La2Pt3Si5 (Ibam) / DFT (r2SCAN) / plasma energy in r2SCAN: 3.02 eV / resistivity at 300 K of a square wire 8 nm wide in r2SCAN: 58.5 μΩ cm / phonon-limited resistivity at 77 K by Ziman's formula in r2SCAN: 6.40 μΩ cm / Drude lifetime of the electrons at 300 K in r2SCAN: 12.2 fs / rise of the phonon-limited resistivity with temperature at 300 K in r2SCAN: 0.380 % per K / ratio of the highest to the lowest resistivity by direction in r2SCAN: 2.73